Computed values

formula & symmetry & system & theory & surface energy [J/m2] \\
\hline
CuBe2GaTe4 & I-42m & (101) surface & DFT-r2SCAN & 0.51 \\